| Crystal | Case | Theory | Remark | Closest bonding distance of adsorbate Si to surface F [Å] | Largest change in Si–Cl bond distance upon adsorption [Å] |
|---|---|---|---|---|---|
| SiCl2 adsorbed on fluorinated monoclinic HfO2(-111), with 18.3 F per nm² | coverage 0.76 per nm², intact | r²SCAN+rVV10 | the surface is metastable, as it has a lower form | 2.04 | 0.100 |